Crystal & Symmetry & System & Method & Result \\
\hline
TiTaB3 & Cmcm & (001) surface, 6.1 Å film & DFT (r2SCAN) & work function 4.2 eV \\
RuCo2PtAl4 & Cmmm & - & DFT (r2SCAN) & electronic DOS in a window of about ±0.4 eV centered on the Fermi energy 0.326 states/eV per atom \\
TlPb$_{5}$Sn$_{2}$S$_{4}$Se$_{4}$ & P$\bar{1}$, No. 2 & far pair & hybrid DFT (HSE06) & theoretical width of the largest electronic gap close to E$_{F}$ 0.367 eV; theoretical HOMO-LUMO energy gap ΔE$_{HL}$ 0.000 eV \\
ZrSe$_{2}$ & P6$_{3}$/mmc, No. 194 & neutral vacancy on the Zr sublattice ($\mathrm{V_{Zr}}$) (site 1 of 2), 36-atom cell, Se-rich & r²SCAN+D3(BJ) & formation energy E$_{f}$ 2.4 eV \\
BaLa$_{2}$Se$_{3}$ & P$\bar{3}$m1, No. 164 & - & DFT (PBEsol) & electronic DOS in a window of about ±0.4 eV centered on the Fermi energy 0.465 states/eV per atom \\
Hf$_{4}$O$_{5}$ & I4/m, No. 87 & - & DFT (PBEsol) & electronic DOS in a window of about ±0.4 eV centered on the Fermi energy 0.352 states/eV per atom \\
Rb$_{2}$PdCl$_{3}$I & Amm2, No. 38 & - & DFT (r2SCAN) & Hill-averaged shear modulus G$_{H}$ 7.21 GPa; isotropic Young's modulus in the Voigt–Reuss–Hill (VRH) scheme 18.11 GPa; Voigt-Reuss-Hill Poisson ratio ν$_{VRH}$ 0.255; v$_{L}$ (polycrystal) 2.519 km/s; transverse wave speed c$_{T}$ in a polycrystalline solid 1.444 km/s; Debye temperature from elastic wave velocities 146.0 K \\
Ca$_{2}$MnWN$_{4}$ & Pmn2$_{1}$, No. 31 & neutral Mn-on-Ca antisite defect ($\mathrm{Mn_{Ca}}$), 32-atom cell & DFT (r2SCAN) & net spin magnetisation per cell 5 μ_B; maximum atom-resolved spin moment 4.113 μ_B \\
UBC(100) surface & Cmcm, No. 63 & 9.0 Å film & hybrid DFT (HSE06) & theoretical band gap 0.0 eV \\
Sc3In2Al3N8 & P3m1 & neutral N vacancy (next to 3 Al and 1 In), 48-atom cell & DD-r²SCANH & theoretical HOMO-LUMO energy gap ΔE$_{HL}$ 0.000 eV; net spin magnetisation per cell 1 μ_B; maximum atom-resolved spin moment 0.058 μ_B \\
SnSi5 & P3m1 & B substituting for Si (site 1 of 10), 1 in 30 & PET-OMAD-S (machine-learned potential) & substitutional energy 0.3 eV \\
ordered ZnS$_{0.6}$Te$_{0.4}$ & R3m, No. 160 & Bi dopant on a S site ($\mathrm{Bi_{S}}$) (site 3 of 3), 1 in 12 & DFT (r2SCAN) & substitutional energy 3.1 eV \\